{"compound": "the reaction cyclo[C(CH2CH3)CH(O)CHCHCHCH]* → PhEt* + O* on Ru(10-15)", "system": "PhEt: ethylbenzene", "method": "RPBE//rev-vdW-DF2", "activation energy from the adsorbed reactant [eV]": 0.09}
{"compound": "CH2CCCCH* → CHCCCCH* + H* on Mo(110)", "method": "rev-vdW-DF2", "remark": "this method missed its lab check", "activation energy from the adsorbed reactant [eV]": 0.52}
{"compound": "RhO2* → RhO* + O* on Rh(211)", "method": "optB88-vdW//rev-vdW-DF2", "remark": "the same calculation in rev-vdW-DF2 missed its lab check", "activation energy from the adsorbed reactant [eV]": 0.29}